According to optB88-vdW//rev-vdW-DF2, breakdown of CH3CC already adsorbed on ruthenium (0001) into CH3C* and adsorbed C (remark: the same calculation in rev-vdW-DF2 missed its lab check) has an activation energy from the adsorbed reactant of 0.95 eV.
According to r2SCAN+rVV10//rev-vdW-DF2, the reaction Mo(PF2)2(PF3)* → Mo(PF2)(PF3)* + PF2* on Mo(110) (remark: the same calculation in rev-vdW-DF2 missed its lab check; a ligand is bound by another atom than usual; further bonds break past the saddle) has an activation energy from the adsorbed reactant of 0.68 eV.